Relaxed structures from a DFT study of Nb on Al's site at the 1/2⟨110⟩ edge dislocation in Al (Fm-3m)

They can include metastable forms and reference structures, such as a clean host or a free molecule. Learned potentials proposed many of the starting structures, and made any amorphous part.

The defect in the dipole's cell (Al743Nb), relaxed in PBEsol with the first 502 atoms held:
744
Lattice="44.2214 0 0 0.0733 27.8419 2.4589 0 0 9.8355" pbc="T T T"
Al 5.705 1.381 0.748
Al 17.616 1.38 0.744
Al 8.663 1.494 0.717
Al 11.652 1.538 0.703
Al 14.649 1.497 0.713
Al 41.128 0.952 0.814
Al 23.516 1.069 0.798
Al 44.054 1.094 0.795
Al 2.763 1.239 0.775
Al 20.571 1.227 0.774
Al 29.549 7.71 0.784
Al 32.38 7.662 0.786
Al 35.214 7.672 0.785
Al 38.047 7.735 0.78
Al 26.724 7.805 0.781
Al 40.875 7.838 0.775
Al 23.913 7.932 0.781
Al 43.688 7.966 0.775
Al 2.254 8.104 0.787
Al 21.132 8.079 0.795
Al 18.395 8.247 0.841
Al 4.997 8.258 0.827
Al 7.69 8.405 0.917
Al 15.707 8.394 0.939
Al 10.361 8.413 1.019
Al 13.035 8.398 1.031
Al 7.086 3.719 1.524
Al 16.238 3.718 1.517
Al 10.112 3.793 1.476
Al 13.195 3.79 1.47
Al 33.798 3.027 1.644
Al 27.994 3.139 1.628
Al 30.898 3.052 1.641
Al 36.697 3.073 1.636
Al 39.597 3.172 1.621
Al 25.085 3.265 1.61
Al 42.499 3.298 1.605
Al 1.188 3.435 1.587
Al 22.164 3.411 1.589
Al 4.118 3.578 1.564
Al 19.221 3.568 1.561
Al 39.405 10.11 1.591
Al 25.406 10.202 1.598
Al 42.198 10.234 1.595
Al 0.751 10.38 1.605
Al 22.637 10.352 1.61
Al 3.505 10.539 1.625
Al 19.889 10.521 1.634
Al 0.529 17.454 1.637
Al 3.306 17.599 1.646
Al 20.097 17.596 1.641
Al 6.101 17.719 1.649
Al 17.312 17.719 1.646
Al 8.904 17.8 1.65
Al 11.71 17.828 1.65
Al 14.514 17.8 1.649
Al 6.241 10.697 1.658
Al 17.155 10.689 1.668
Al 8.977 10.79 1.696
Al 11.7 10.8 1.716
Al 14.421 10.78 1.704
Al 11.655 6.036 2.095
Al 8.524 6.027 2.199
Al 14.783 6.018 2.173
Al 5.454 5.922 2.335
Al 17.883 5.912 2.322
Al 32.364 5.342 2.441
Al 29.497 5.393 2.436
Al 35.23 5.352 2.439
Al 38.097 5.42 2.431
Al 26.625 5.492 2.425
Al 40.967 5.527 2.42
Al 23.745 5.62 2.411
Al 43.842 5.652 2.407
Al 2.512 5.784 2.388
Al 20.845 5.761 2.386
Al 43.51 12.657 2.426
Al 2.047 12.819 2.445
Al 21.346 12.799 2.448
Al 1.468 26.739 2.443
Al 22.008 26.727 2.445
Al 4.394 26.88 2.424
Al 19.069 26.879 2.423
Al 7.321 27.003 2.404
Al 16.133 27.007 2.401
Al 4.802 12.976 2.467
Al 18.598 12.964 2.473
Al 7.563 13.094 2.491
Al 10.326 13.146 2.512
Al 13.083 13.143 2.515
Al 15.841 13.085 2.497
Al 1.818 19.867 2.466
Al 4.633 19.992 2.464
Al 18.784 19.995 2.46
Al 7.463 20.091 2.46
Al 10.297 20.148 2.455
Al 13.13 20.15 2.454
Al 15.961 20.096 2.456
Al 42.76 26.595 2.463
Al 22.045 1.147 3.245
Al 1.297 1.166 3.244
Al 4.233 1.311 3.221
Al 19.095 1.305 3.219
Al 7.181 1.444 3.191
Al 16.135 1.446 3.186
Al 10.153 1.526 3.166
Al 13.155 1.528 3.164
Al 30.964 7.679 3.245
Al 33.797 7.66 3.245
Al 36.631 7.697 3.241
Al 28.135 7.753 3.241
Al 39.463 7.782 3.236
Al 25.316 7.866 3.239
Al 42.284 7.9 3.233
Al 0.865 8.034 3.237
Al 22.517 8.003 3.244
Al 39.665 0.886 3.283
Al 24.986 0.992 3.268
Al 42.591 1.023 3.263
Al 3.632 8.179 3.261
Al 19.757 8.16 3.271
Al 6.349 8.34 3.325
Al 17.047 8.333 3.343
Al 0.611 15.098 3.266
Al 20.027 15.244 3.281
Al 3.373 15.255 3.282
Al 6.145 15.385 3.292
Al 17.263 15.379 3.293
Al 8.927 15.467 3.3
Al 11.709 15.494 3.305
Al 14.488 15.464 3.302
Al 0.233 22.114 3.297
Al 3.112 22.243 3.283
Al 20.329 22.245 3.282
Al 5.983 22.359 3.272
Al 8.851 22.444 3.263
Al 14.583 22.448 3.261
Al 17.453 22.364 3.269
Al 11.717 22.477 3.258
Al 9.027 8.428 3.433
Al 11.697 8.394 3.499
Al 14.37 8.41 3.452
Al 11.652 3.796 3.923
Al 2.65 3.506 4.036
Al 20.697 3.488 4.035
Al 17.735 3.647 4
Al 5.596 3.651 4.005
Al 8.59 3.769 3.958
Al 14.726 3.768 3.95
Al 35.247 3.042 4.1
Al 29.447 3.089 4.094
Al 38.147 3.118 4.088
Al 26.541 3.199 4.078
Al 41.047 3.233 4.072
Al 23.627 3.337 4.059
Al 43.952 3.366 4.055
Al 40.803 10.168 4.051
Al 24.019 10.274 4.062
Al 43.587 10.305 4.057
Al 21.261 10.434 4.079
Al 2.13 10.458 4.072
Al 4.874 10.62 4.099
Al 18.521 10.609 4.109
Al 15.787 10.747 4.146
Al 7.609 10.757 4.136
Al 1.915 17.529 4.102
Al 4.702 17.663 4.107
Al 18.706 17.662 4.103
Al 7.502 17.765 4.108
Al 10.307 17.821 4.109
Al 13.113 17.821 4.108
Al 15.914 17.766 4.107
Al 42.873 24.327 4.119
Al 1.567 24.467 4.101
Al 21.895 24.46 4.102
Al 4.472 24.598 4.084
Al 18.979 24.6 4.082
Al 7.372 24.71 4.068
Al 16.072 24.715 4.065
Al 10.271 24.779 4.057
Al 13.17 24.782 4.056
Al 10.341 10.801 4.169
Al 13.059 10.794 4.173
Al 10.096 6.039 4.586
Al 13.213 6.032 4.57
Al 6.968 5.985 4.738
Al 16.353 5.978 4.715
Al 19.376 5.836 4.822
Al 3.973 5.853 4.828
Al 11.724 27.094 4.846
Al 33.797 5.339 4.899
Al 28.062 5.438 4.89
Al 30.931 5.361 4.898
Al 36.663 5.38 4.894
Al 39.532 5.47 4.885
Al 25.187 5.554 4.878
Al 42.403 5.588 4.873
Al 1.063 5.718 4.858
Al 22.299 5.689 4.859
Al 42.129 12.58 4.878
Al 0.669 12.738 4.894
Al 22.72 12.714 4.894
Al 3.424 12.899 4.914
Al 19.973 12.884 4.919
Al 6.181 13.042 4.938
Al 17.221 13.032 4.944
Al 0.419 19.799 4.922
Al 3.223 19.931 4.925
Al 20.191 19.933 4.919
Al 6.047 20.046 4.921
Al 17.374 20.05 4.917
Al 8.88 20.126 4.916
Al 14.546 20.129 4.914
Al 11.713 20.156 4.913
Al 23.481 26.648 4.915
Al 44.226 26.667 4.911
Al 2.931 26.811 4.892
Al 20.538 26.804 4.893
Al 5.857 26.946 4.872
Al 17.601 26.947 4.871
Al 8.787 27.05 4.854
Al 14.664 27.054 4.852
Al 8.945 13.128 4.961
Al 14.462 13.121 4.967
Al 11.705 13.151 4.976
Al 8.663 1.494 5.635
Al 11.652 1.538 5.621
Al 14.649 1.497 5.631
Al 41.128 0.952 5.732
Al 23.516 1.069 5.716
Al 44.054 1.094 5.713
Al 2.763 1.239 5.692
Al 20.571 1.227 5.692
Al 5.705 1.381 5.666
Al 17.616 1.38 5.662
Al 29.549 7.71 5.702
Al 32.38 7.662 5.704
Al 35.214 7.672 5.702
Al 38.047 7.735 5.698
Al 26.724 7.805 5.698
Al 40.875 7.838 5.693
Al 23.913 7.932 5.698
Al 43.688 7.966 5.693
Al 2.254 8.104 5.704
Al 21.132 8.079 5.712
Al 4.997 8.258 5.745
Al 43.454 15.017 5.716
Al 1.99 15.178 5.734
Al 21.405 15.164 5.73
Al 4.758 15.325 5.746
Al 18.647 15.317 5.747
Al 1.674 22.179 5.749
Al 4.548 22.304 5.736
Al 18.89 22.308 5.734
Al 7.418 22.407 5.726
Al 16.018 22.412 5.723
Al 10.284 22.468 5.719
Al 13.15 22.47 5.718
Al 18.395 8.247 5.759
Al 7.69 8.405 5.835
Al 7.536 15.433 5.756
Al 15.876 15.428 5.757
Al 10.318 15.488 5.762
Al 13.099 15.486 5.763
Al 10.361 8.413 5.937
Al 13.035 8.397 5.948
Al 15.707 8.394 5.856
Al 7.086 3.719 6.442
Al 16.238 3.718 6.435
Al 10.112 3.792 6.393
Al 13.195 3.789 6.388
Al 27.994 3.139 6.546
Al 39.597 3.172 6.539
Al 25.085 3.265 6.528
Al 42.499 3.298 6.522
Al 1.188 3.435 6.505
Al 22.164 3.411 6.507
Al 4.118 3.578 6.481
Al 19.221 3.568 6.479
Al 39.405 10.11 6.509
Al 25.406 10.202 6.516
Al 42.198 10.234 6.512
Al 0.751 10.38 6.522
Al 22.637 10.352 6.528
Al 3.505 10.539 6.543
Al 20.435 24.532 6.55
Al 5.922 24.658 6.534
Al 17.525 24.662 6.532
Al 8.822 24.752 6.52
Al 11.72 24.79 6.514
Al 14.621 24.756 6.518
Al 33.798 3.027 6.561
Al 30.898 3.052 6.558
Al 36.697 3.073 6.554
Al 19.889 10.521 6.552
Al 6.241 10.697 6.576
Al 17.155 10.689 6.586
Al 8.977 10.79 6.614
Al 11.7 10.8 6.634
Al 14.421 10.78 6.622
Al 0.529 17.454 6.555
Al 3.306 17.599 6.564
Al 20.097 17.596 6.559
Al 6.101 17.719 6.567
Al 17.312 17.719 6.564
Al 8.904 17.8 6.567
Al 11.71 17.828 6.567
Al 14.514 17.8 6.566
Al 0.112 24.398 6.568
Al 3.02 24.534 6.551
Al 11.655 6.036 7.013
Al 8.525 6.027 7.116
Al 14.782 6.018 7.09
Al 17.883 5.912 7.24
Al 38.097 5.42 7.349
Al 26.625 5.492 7.343
Al 40.967 5.527 7.338
Al 23.745 5.62 7.328
Al 43.842 5.652 7.325
Al 2.512 5.784 7.306
Al 20.845 5.761 7.304
Al 5.454 5.922 7.253
Al 43.51 12.657 7.344
Al 4.394 26.88 7.342
Al 19.069 26.879 7.341
Al 7.321 27.003 7.321
Al 16.133 27.007 7.319
Al 10.255 27.081 7.307
Al 13.195 27.084 7.307
Al 32.364 5.342 7.358
Al 29.497 5.393 7.354
Al 35.23 5.352 7.356
Al 2.047 12.819 7.362
Al 21.346 12.799 7.365
Al 4.802 12.976 7.385
Al 18.598 12.964 7.391
Al 7.563 13.094 7.408
Al 10.326 13.146 7.43
Al 13.083 13.143 7.433
Al 15.841 13.085 7.415
Al 1.818 19.867 7.383
Al 4.633 19.992 7.382
Al 18.784 19.995 7.377
Al 7.463 20.091 7.377
Al 10.297 20.148 7.373
Al 13.13 20.15 7.372
Al 15.961 20.096 7.374
Al 42.76 26.595 7.38
Al 1.468 26.739 7.361
Al 22.008 26.727 7.363
Al 4.233 1.311 8.139
Al 19.095 1.305 8.136
Al 7.181 1.444 8.108
Al 16.135 1.446 8.104
Al 10.153 1.526 8.083
Al 13.154 1.528 8.081
Al 39.665 0.886 8.2
Al 24.986 0.992 8.185
Al 42.591 1.023 8.18
Al 22.045 1.147 8.163
Al 1.297 1.166 8.161
Al 30.964 7.68 8.162
Al 33.797 7.66 8.162
Al 36.631 7.697 8.159
Al 28.135 7.753 8.158
Al 39.463 7.782 8.153
Al 25.316 7.866 8.156
Al 42.284 7.9 8.15
Al 0.865 8.034 8.155
Al 22.518 8.003 8.161
Al 3.632 8.179 8.178
Al 19.757 8.159 8.188
Al 6.349 8.34 8.242
Al 0.611 15.098 8.184
Al 20.027 15.244 8.198
Al 3.373 15.255 8.199
Al 6.145 15.385 8.21
Al 17.263 15.379 8.211
Al 8.927 15.467 8.218
Al 11.709 15.494 8.223
Al 14.488 15.464 8.22
Al 0.233 22.114 8.215
Al 3.112 22.243 8.201
Al 20.329 22.245 8.2
Al 5.983 22.359 8.19
Al 8.851 22.444 8.18
Al 14.583 22.448 8.178
Al 17.453 22.364 8.187
Al 11.717 22.477 8.176
Al 17.047 8.334 8.26
Al 9.026 8.428 8.35
Al 11.697 8.394 8.416
Al 14.37 8.41 8.369
Al 11.652 3.796 8.841
Al 17.735 3.647 8.917
Al 5.597 3.651 8.922
Al 8.59 3.769 8.875
Al 14.726 3.768 8.867
Al 35.247 3.042 9.017
Al 29.447 3.089 9.011
Al 38.147 3.118 9.005
Al 26.541 3.199 8.996
Al 41.047 3.233 8.989
Al 23.627 3.337 8.976
Al 43.952 3.366 8.972
Al 2.649 3.506 8.953
Al 20.697 3.488 8.953
Al 40.803 10.168 8.969
Al 24.019 10.274 8.979
Al 43.587 10.305 8.975
Al 21.261 10.434 8.996
Al 2.13 10.458 8.99
Al 4.874 10.62 9.017
Al 18.522 10.609 9.026
Al 1.915 17.529 9.019
Al 4.702 17.663 9.024
Al 18.706 17.662 9.021
Al 7.502 17.765 9.025
Al 10.307 17.821 9.026
Al 13.113 17.821 9.025
Al 15.914 17.766 9.024
Al 42.874 24.327 9.037
Al 1.567 24.467 9.018
Al 21.895 24.46 9.019
Al 4.472 24.598 9.001
Al 18.979 24.6 8.999
Al 7.372 24.71 8.985
Al 16.072 24.715 8.983
Al 10.271 24.779 8.975
Al 13.17 24.782 8.974
Al 15.787 10.747 9.063
Al 7.609 10.757 9.053
Al 10.341 10.801 9.086
Al 13.059 10.794 9.09
Al 10.095 6.039 9.503
Al 13.213 6.032 9.488
Al 16.352 5.978 9.631
Al 19.376 5.836 9.739
Al 3.973 5.853 9.745
Al 6.968 5.985 9.654
Al 33.797 5.339 9.816
Al 28.062 5.438 9.807
Al 30.931 5.361 9.815
Al 36.663 5.38 9.811
Al 39.532 5.47 9.802
Al 25.187 5.554 9.795
Al 42.403 5.588 9.79
Al 1.063 5.718 9.775
Al 22.299 5.689 9.777
Al 42.129 12.58 9.795
Al 0.669 12.738 9.811
Al 22.72 12.714 9.812
Al 3.424 12.899 9.832
Al 19.973 12.884 9.837
Al 0.419 19.799 9.839
Al 3.223 19.932 9.842
Al 20.191 19.933 9.836
Al 6.047 20.046 9.838
Al 17.374 20.05 9.834
Al 8.88 20.126 9.833
Al 14.546 20.129 9.831
Al 11.713 20.156 9.83
Al 23.481 26.648 9.833
Al 44.226 26.667 9.828
Al 2.931 26.811 9.81
Al 20.538 26.804 9.81
Al 5.857 26.946 9.79
Al 17.601 26.948 9.788
Al 8.787 27.05 9.771
Al 11.724 27.094 9.764
Al 14.664 27.054 9.77
Al 6.181 13.042 9.855
Al 17.221 13.032 9.861
Al 8.945 13.128 9.878
Al 14.462 13.122 9.884
Al 11.705 13.151 9.893
Al 43.454 15.017 10.633
Al 21.405 15.164 10.648
Al 7.418 22.407 10.643
Al 16.018 22.412 10.64
Al 10.284 22.468 10.636
Al 13.15 22.47 10.635
Al 1.99 15.178 10.651
Al 4.758 15.325 10.664
Al 18.647 15.317 10.664
Al 7.536 15.433 10.673
Al 15.876 15.428 10.674
Al 10.318 15.488 10.68
Al 13.099 15.486 10.681
Al 1.674 22.179 10.666
Al 4.548 22.304 10.654
Al 18.89 22.308 10.651
Al 17.525 24.662 11.449
Al 8.822 24.751 11.437
Al 11.72 24.79 11.431
Al 14.621 24.756 11.435
Al 0.112 24.398 11.485
Al 3.02 24.534 11.468
Al 20.435 24.532 11.468
Al 5.922 24.658 11.452
Al 10.255 27.081 12.225
Al 13.195 27.084 12.224
Al 29.392 0.796 0.844
Al 38.203 0.826 0.835
Al 26.458 0.915 0.822
Al 32.33 0.719 0.855
Al 35.272 0.746 0.853
Al 36.513 17.027 1.547
Al 30.997 10.011 1.589
Al 33.793 9.99 1.589
Al 36.599 10.029 1.588
Al 28.198 10.088 1.59
Al 28.341 17.097 1.561
Al 39.252 17.138 1.588
Al 25.607 17.27 1.6
Al 41.996 17.296 1.618
Al 22.859 17.441 1.627
Al 35.142 19.4 2.244
Nb 32.441 19.506 2.183
Al 29.747 19.408 2.284
Al 37.802 19.422 2.345
Al 35.177 12.341 2.391
Al 29.636 12.385 2.395
Al 32.406 12.365 2.384
Al 37.965 12.393 2.4
Al 26.858 12.478 2.405
Al 40.745 12.508 2.411
Al 24.096 12.628 2.423
Al 27.084 19.535 2.387
Al 40.504 19.578 2.424
Al 24.357 19.715 2.442
Al 43.25 19.729 2.456
Al 21.589 19.866 2.458
Al 30.873 26.301 2.538
Al 33.9 26.279 2.549
Al 36.869 26.334 2.521
Al 27.919 26.409 2.5
Al 39.822 26.45 2.489
Al 24.958 26.566 2.468
Al 31.044 14.741 3.177
Al 33.789 14.72 3.171
Al 36.559 14.691 3.197
Al 28.275 14.76 3.206
Al 39.321 14.785 3.22
Al 25.523 14.901 3.23
Al 42.077 14.935 3.245
Al 33.799 0.724 3.313
Al 27.925 0.849 3.294
Al 30.863 0.752 3.309
Al 36.74 0.778 3.307
Al 22.778 15.079 3.258
Al 26.156 21.955 3.35
Al 41.556 21.979 3.327
Al 23.216 22.109 3.304
Al 38.58 21.844 3.403
Al 29.131 21.831 3.484
Al 35.549 21.791 3.578
Al 32.373 21.809 3.672
Al 32.433 17.123 3.91
Al 29.594 10.039 4.048
Al 32.394 9.992 4.045
Al 35.199 9.998 4.047
Al 38.004 10.061 4.047
Al 29.683 17.047 3.997
Al 35.174 17.008 3.984
Al 37.9 17.061 4.031
Al 26.957 17.167 4.045
Al 32.349 3.029 4.101
Al 26.799 10.136 4.052
Al 40.627 17.216 4.062
Al 24.23 17.357 4.073
Al 43.372 17.377 4.088
Al 21.478 17.522 4.094
Al 24.835 24.304 4.129
Al 30.805 24.024 4.224
Al 36.964 24.077 4.204
Al 27.799 24.158 4.174
Al 39.932 24.182 4.151
Al 33.93 24.014 4.251
Al 33.802 19.465 4.629
Al 36.465 19.377 4.747
Al 31.096 19.457 4.653
Al 31.018 12.345 4.841
Al 33.793 12.323 4.839
Al 28.428 19.444 4.797
Al 39.145 19.496 4.843
Al 28.242 12.42 4.859
Al 36.575 12.357 4.854
Al 39.358 12.445 4.865
Al 25.473 12.548 4.873
Al 25.732 19.63 4.875
Al 41.871 19.656 4.906
Al 22.979 19.793 4.915
Al 26.43 26.492 4.949
Al 41.295 26.523 4.935
Al 32.381 26.273 4.992
Al 35.393 26.306 5.003
Al 29.392 26.356 4.987
Al 38.354 26.393 4.971
Al 29.657 14.712 5.649
Al 32.416 14.666 5.621
Al 35.176 14.668 5.64
Al 26.455 0.916 5.739
Al 37.944 14.729 5.67
Al 26.895 14.822 5.679
Al 40.702 14.858 5.693
Al 24.149 14.991 5.706
Al 32.331 0.73 5.77
Al 35.272 0.743 5.769
Al 29.392 0.794 5.761
Al 38.205 0.825 5.755
Al 40.076 21.91 5.813
Al 24.686 22.034 5.778
Al 43.01 22.048 5.77
Al 21.772 22.179 5.753
Al 27.658 21.882 5.883
Al 30.76 21.805 6.021
Al 37.061 21.798 5.955
Al 33.938 21.791 6.069
Al 31.074 17.039 6.375
Al 33.79 17.023 6.369
Al 30.995 10.012 6.506
Al 33.795 9.991 6.505
Al 36.6 10.023 6.506
Al 28.196 10.082 6.508
Al 36.523 17.025 6.465
Al 28.334 17.098 6.481
Al 39.253 17.139 6.505
Al 25.606 17.27 6.52
Al 41.994 17.298 6.536
Al 22.861 17.442 6.545
Al 38.442 24.114 6.641
Al 26.321 24.222 6.611
Al 41.404 24.254 6.591
Al 23.364 24.384 6.573
Al 32.361 24.036 6.701
Al 35.439 24.03 6.695
Al 29.308 24.079 6.668
Al 32.448 19.416 7.112
Al 35.126 19.389 7.149
Al 29.77 19.405 7.193
Al 32.406 12.332 7.301
Al 35.183 12.33 7.309
Al 29.63 12.373 7.312
Al 37.966 12.393 7.318
Al 26.856 12.477 7.324
Al 40.745 12.508 7.331
Al 24.094 12.629 7.342
Al 37.794 19.425 7.258
Al 27.094 19.543 7.305
Al 40.496 19.578 7.342
Al 24.365 19.715 7.361
Al 43.249 19.728 7.375
Al 21.591 19.867 7.377
Al 27.913 26.41 7.431
Al 39.822 26.45 7.412
Al 24.956 26.566 7.391
Al 30.886 26.31 7.454
Al 33.887 26.284 7.458
Al 36.871 26.332 7.452
Al 31.037 14.679 8.09
Al 33.795 14.658 8.085
Al 36.555 14.693 8.112
Al 28.279 14.762 8.122
Al 39.32 14.789 8.139
Al 30.863 0.748 8.229
Al 33.8 0.722 8.233
Al 27.923 0.85 8.209
Al 36.739 0.777 8.221
Al 25.525 14.906 8.151
Al 42.076 14.938 8.162
Al 22.778 15.079 8.176
Al 41.55 21.98 8.242
Al 23.224 22.11 8.221
Al 38.568 21.838 8.337
Al 26.161 21.953 8.276
Al 29.287 21.797 8.449
Al 32.344 21.81 8.453
Al 35.407 21.753 8.508
Al 32.431 17.001 8.815
Al 29.716 17.049 8.903
Al 35.139 17.011 8.891
Al 37.88 17.069 8.946
Al 32.349 3.03 9.023
Al 29.595 10.044 8.967
Al 32.395 9.993 8.965
Al 35.197 10.003 8.966
Al 26.799 10.137 8.97
Al 38.003 10.061 8.966
Al 26.977 17.174 8.961
Al 40.618 17.219 8.983
Al 24.24 17.359 8.995
Al 43.37 17.376 9.004
Al 21.481 17.521 9.01
Al 24.835 24.304 9.047
Al 36.929 24.035 9.13
Al 27.823 24.119 9.097
Al 39.928 24.178 9.071
Al 30.85 24.038 9.16
Al 33.879 24.019 9.169
Al 31.107 19.397 9.591
Al 33.781 19.398 9.576
Al 28.424 19.443 9.701
Al 36.465 19.378 9.65
Al 33.789 12.332 9.764
Al 28.244 12.426 9.778
Al 31.022 12.354 9.767
Al 36.572 12.362 9.774
Al 39.356 12.447 9.783
Al 25.475 12.55 9.79
Al 39.14 19.496 9.773
Al 25.736 19.632 9.803
Al 41.87 19.654 9.818
Al 22.981 19.792 9.828
Al 29.401 26.346 9.898
Al 32.386 26.286 9.916
Al 35.377 26.292 9.913
Al 38.342 26.378 9.887
Al 26.439 26.48 9.864
Al 41.293 26.522 9.852
Al 29.662 14.721 10.571
Al 32.417 14.724 10.553
Al 35.171 14.675 10.562
Al 37.935 14.734 10.582
Al 26.904 14.827 10.592
Al 40.699 14.859 10.609
Al 24.152 14.993 10.62
Al 40.081 21.911 10.734
Al 24.682 22.036 10.7
Al 43.01 22.046 10.684
Al 21.772 22.178 10.667
Al 27.679 21.86 10.786
Al 37.001 21.777 10.876
Al 30.888 21.764 10.993
Al 33.863 21.768 11.001
Al 31.075 17.104 11.335
Al 33.785 17.09 11.33
Al 26.318 24.219 11.523
Al 41.409 24.256 11.509
Al 23.361 24.385 11.49
Al 29.327 24.049 11.572
Al 35.418 24.01 11.608
Al 32.37 24.059 11.635
Al 38.441 24.106 11.55
